DFT results

Within DFT (r2SCAN), an O atom (bonded to 1 Ga and 2 Zn; 4.00 Å from the defect) at an O vacancy holding one H (charge +1; as H on metal; the missing O was bonded to 4 Zn; nearest metals Zn at 1.8 Å, Zn at 2.0 Å, Zn at 2.5 Å, Zn at 3.0 Å and Ga at 3.0 Å) in a-GaZnO (Ga:Zn = 1:2) (remark: not checked against measurements; a learned potential made the glass; without the cell's charged background, about 0.2 eV higher per unit of positive charge; with the core hole its sign may differ) is found to have an initial-state chemical shift of the O 1s binding energy from its mean in the defect-free film of -0.29 eV and an initial-state O 1s core-level shift (CLS) from the same atom's binding energy in the pristine structure of 0.09 eV.
Within scalar-relativistic CCSD(T), the isolated neutral He–Ru diatomic system (lowest state found, referenced to the free atoms) (remark: not checked against measurements) is found to have an interaction potential at an internuclear distance of 1.4 Å of 2.381 eV, an interaction potential at an internuclear distance of 1.5 Å of 1.686 eV, an interaction potential at an internuclear distance of 1.6 Å of 1.317 eV, an interaction potential at an internuclear distance of 1.8 Å of 0.763 eV, an interaction potential at an internuclear distance of 2 Å of 0.483 eV and an interaction potential at an internuclear distance of 2.2 Å of 0.304 eV.
F atom loss from gaseous MoOF₂ to form MoOF was studied in B2GP-PLYP-D3(BJ)//ωB97X-D3(BJ) (remark: not checked against measurements), where its BDE at 0 K equals 5.54 eV.
Within r2SCAN+rVV10, the reaction O-H* + Hf(NO3)4 → O-Hf(NO3)3* + HNO3 on m-ZrO₂(1̄11) hydroxylated with 4.5 bridging OH nm⁻² (surface cell area 1.33 nm²) (remark: this method missed its lab check on barriers; a higher saddle may lie on the way; a lower path may exist; the saddle may be that of another motion) is found to have a TS energy relative to separated reactants of -2.05 eV.
Within optB88-vdW//rev-vdW-DF2, the reaction SiHF* → SiF* + H* on Rh(211) (remark: the same calculation in rev-vdW-DF2 missed its lab check) is found to have an ETS − EIS, with the adsorbed reactant as initial state of 0.14 eV.
Within hybrid DFT (HSE06), an Al-vacancy complex (Al_C–V_C) in cubic diamond (carbon) (most favourable atomic arrangement for each defect charge) is found to have a V_rel (q = -1, EF = VBM) of 4.8 Å³, a V_rel (q = -1, EF = CBM) of 3.9 Å³, a strain derivative of the defect formation energy, dE_f/dε, for biaxial tension in the (001) plane, q = -1, EF at the VBM of -246 meV/%, a lowest slope of formation energy vs. tensile strain among defect orientations, uniaxial stress along [110], charge -1, Fermi level at the valence band maximum of -245 meV/% and a max ∂E_form/∂ε for [110] uniaxial stress, tension positive, maximum taken over orientations, charge state q = -1, εF = VBM of 1 meV/%.
The reaction MoOF4 → MoOF3* + F* on clean Ru(0001) (surface cell area 1.01 nm²) was studied in r2SCAN+rVV10, where its dTS(Mo–F) of the bond cleaved in the reaction equals 2.62 Å, its lower limit on the imaginary-mode wavenumber at the TS equals 89 cm^-1 and its zero-point energy difference between the transition state and the separated reactants equals -0.02 eV.
An O atom (bonded to 2 Ga and 1 Zn; 3.45 Å from the defect) at an O vacancy holding one H (charge +1; as H on metal; the missing O was bonded to 2 In and 1 Zn; nearest metals Zn at 1.9 Å, In at 2.1 Å, In at 2.3 Å, Ga at 3.2 Å and Ga at 3.3 Å) in melt-quenched amorphous InGaZnO₄ (quench rate 270 K/ps) was studied in DFT (r2SCAN) (remark: such values missed their lab check; a learned potential made the glass), where its ¹⁷O QCC (C_Q) equals 5.58 MHz and its electric-field-gradient (EFG) asymmetry η equals 0.33.
polar orthorhombic (Pca21) Hf₀.₅Zr₀.₅O₂ with Ca on 3.12% of the cation sites and compensating vacancies on 1.56% of the O sites (on a (001) polar-phase template at +1% epitaxial strain, in its own energetically favored orientation, one Zr₁₆Hf₁₅CaO₆₃ quasirandom configuration) was studied in r2SCAN+rVV10 (remark: not checked against measurements), where its energy difference from the polar Pca2_1 film, E − E_film(Pca2_1) equals -5.7 meV per formula unit.
the isolated neutral Nb–Pd diatomic system (lowest electronic state obtained, classical binary collision, repulsive part of the potential only, energy in the centre-of-mass frame) was studied in scalar-relativistic MP2 (remark: not checked against measurements; less sure, as one determinant describes the pair poorly), where its σMT(E = 100 eV) equals 4.57 Å², its σMT(E = 300 eV) equals 3.04 Å², its σMT(E = 1000 eV) equals 1.79 Å² and its σMT(E = 3000 eV) equals 0.957 Å².
gaseous Pd(PF3)2 (name: bis(trifluorophosphine)palladium) was studied in r2SCAN-D4//ωB97X-D3(BJ) (remark: not checked against measurements), where its vertical ionization potential equals 9.23 eV, its adiabatic IP equals 8.51 eV, its vertical electron affinity EA_v equals 0.60 eV, its electron affinity (adiabatic) equals 0.97 eV and its VDE of the anion equals 1.23 eV.
Interstitial Mg diffusion in bixbyite indium(III) oxide (path: the lowest for long-range travel, charge +2) was studied in DFT-PBEsol (remark: not checked against measurements), where its minimum eigenvalue of ΔPij = Pij(saddle) − ⟨Pij(ground state)⟩, averaged over orientations, P being the elastic dipole tensor (positive for expansion) equals -1.3 eV, its intermediate principal component of the activation elastic dipole, saddle point minus orientation-averaged ground state (positive if it expands the crystal) equals 8.8 eV and its highest principal value of the activation elastic dipole tensor (saddle point minus orientation-averaged ground state, positive for expansion) equals 11.6 eV.
Within ωB97M-V//ωB97X-D3(BJ), the reaction GeH₃(NH₂)⁺(g) → GeH₃(g) + NH₂⁺(g) (remark: not checked against measurements) is found to have an energy change on dissociation at 0 K of 5.57 eV.
complex of one oxygen vacancy and 2 hydrogen atoms near the a-HfO₂/a-InGa₃Zn₂O₈ interface (2.0 Å from interface 1 on the amorphous HfO₂ side) was studied in HISS (remark: one site in one model; shallow levels aren't counted; the passivant doesn't stay bonded at the defect; includes a wider rearrangement of the stack), where its lowest-formation-energy charge state across the whole amorphous InGa₃Zn₂O₈ band gap equals 4 e.
Na diffusing by the vacancy mechanism in hexagonal tungsten carbide (No. 187) (W-substitutional, in a pair with V_W, rich limits at Δμi = 0 or zero vacancy formation energy, whichever is reached first, without other compounds) was studied in DFT (r2SCAN) (remark: this method missed its lab check; may not be converged with the cell's size; diffusion in real samples may be far faster), where its activation energy for diffusion including vacancy formation in the tungsten-rich limit equals 9.27 eV and its activation energy for diffusion including vacancy formation in the carbon-rich limit equals 8.80 eV.
Within r2SCAN+rVV10, one H2O molecule in amorphous phase of Al₂SiO₅ (single-cell bottleneck, center-to-nearest-atom distance 1.8 Å in the pristine glass, closest approach 1.56 Å between H and O, evaluated at the transition state) (remark: a learned potential made the glass; bonds of the glass change; for the intact gas, which may also react with the glass) is found to have a sum of the net Bader charges of the molecule's atoms of -0.04 e, a maximum intramolecular bond distance of 0.985 Å, a max. glass-atom displacement of 0.76 Å, a glass-network distortion energy ΔE_dist of 1.43 eV and a host distortion energy retained after the gas is removed of 0.15 eV.
Within ωB97X-D3(BJ), Ru(CO)₃ + H₂ → RuH₂(CO)₃ (gas phase, oxidative addition) is found to have an entropy of reaction at 298 K and 1 bar of -121.5 J/(mol K) and a ΔZPVE from reactants to products of 16.5 kJ mol⁻¹.
the gas-phase reaction HfCl(NMe2)3 → Hf(NMe2)3 + Cl was studied in a collision-limit estimate on PBE0-D3(BJ) (remark: not checked against measurements), where its upper limit of log10 k∞ (k∞ in s⁻¹) at 200 °C equals -42.3, its upper limit of log10 k∞ (k∞ in s⁻¹) at 300 °C equals -31.9 and its upper limit of log10 k∞ (k∞ in s⁻¹) at 400 °C equals -24.6.
Within PBE0-D3(BJ) on r2SCAN+rVV10 geometries, one Ne atom in hydrogenated silicon nitride glass (SiN:H, H atomic fraction 20%) represented by Si₄₄N₆₂H₂₆ (at the diffusion-path bottleneck for a single cell, surrounding ring of 6 Si and 6 N, nearest atom of the undisturbed glass 1.18 Å from the centre, closest gas–glass pair Ne–H at 1.85 Å) (remark: not checked against measurements; the glass is a bond-switching model) is found to have a permeation activation energy EP (maximum along the most favorable pathway through the glass, measured from the free gas) of 1.94 eV and a migration energy Em (deepest site to the peak of the lowest-barrier path across the glass) of 2.04 eV.
Within PBEsol on r2SCAN+rVV10 geometries, a vacuum-separated Hf₀.₅Zr₀.₅O₂ (1̄11) slab containing 5 cation layers and constructed from the monoclinic structure (space group P21/c) (5 H₂O adsorbed on each side of the slab per 44 Å² cell, alternating Hf and Zr cation planes) (remark: not checked against measurements) is found to have a formation energy relative to monoclinic P21/c bulk and gas-phase H₂O at 0 K of -219.1 meV per cation.
Within transition-state theory on HSE06-D3(BJ)//r2SCAN+rVV10, the reaction N-[C4H8O]* + Ru(EtCp)(dmpd) → N-Ru(EtCp)* + [C4H8O]dmpd* (Ru(EtCp)(dmpd) = (2,4-dimethylpentadienyl)(ethylcyclopentadienyl)ruthenium) at a full inhibitor layer of butanal (bound by butanal → C4H8O*; 0.9 per nm²) on amorphous Si3N4 with 4.3 NH2 and 4.3 NH per nm² (1.16 nm² cell, gas at 10 Pa) (remark: not checked against measurements; crowded by its periodic images; from a constrained structure, not a true saddle; its edge-sharing tetrahedra may be unusually reactive; one patch of a glass that a learned potential made; the slab has a lower form; with estimated vibrations) is found to have a log10 of the rate constant from the adsorbed state in s⁻¹ at 250 °C of -51.7.
the reaction AlBrI3* → AlBrI2* + I* on Al-terminated Al3Ti(110) was studied in harmonic transition-state theory on r2SCAN+rVV10//rev-vdW-DF2 (remark: the same calculation in rev-vdW-DF2 missed its lab check on barriers), where its log10 of the forward rate coefficient in s⁻¹ at 200 °C equals 4.0, its log10 of the forward rate coefficient in s⁻¹ at 300 °C equals 5.5, its log10 of the forward rate coefficient in s⁻¹ at 400 °C equals 6.6 and its log10 of the reverse rate constant in s⁻¹ at 300 °C, per site at unit coverages equals -3.9.
gaseous InBr3(SMe2) was studied in PBE0-D3(BJ), where its shortest In-Br bond length (center to ligand) equals 2.470 Å, its upper end of the range of central In to ligand Br distances equals 2.489 Å, its In-S bond length (central atom to ligand) equals 2.628 Å, its q_IAO of the central In equals 0.69 e and its Bader charge of the central In atom equals 1.43 e.
Within DFT-PBEsol, a periodic stack of TiO₂ and ZrO₂ (110) layers sharing one rutile lattice (1/3 cation-plane stacking, zero stress, Pm symmetry, ideal rutile axes a ≤ b) (remark: not checked against measurements; undoped rutile TiO2 comes out much too soft) is found to have a mean Ti polar displacement ⟨ua⟩ of 0.124 Å, a mean polar displacement Δ_Ti along b of 0.124 Å and a mean polar displacement Δ_Ti along c of 0.030 Å.